Computed values

crystal, space group, system, theory, remark, result
Au2AgIn, I-4m2, "(100) surface, 6.1 Å film", HSEsol+SOC, -, work function φ 4.52 eV
ZnPb4Se4Te, I4mm, -, GGA-PBEsol, doubtful: the gap is so narrow that the bands may be crossed or inverted, computed band gap E_g 0.09 eV